{"formula": "Ba2CuO3", "sg": "Immm", "case": "+1.2% uniaxial strain along [010]", "xc": "SCAN+rVV10", "density of electronic states g(E) within roughly 0.2 eV on either side of the Fermi level [states/eV per atom]": 0.115}